NaClO2 [C2/c]; r2SCAN; effective hole mass 3° away from the [10−1] direction 3.4 m_0; effective hole mass 2° away from the [101] direction 6.7 m_0; effective mass of holes in the b direction 16 m_0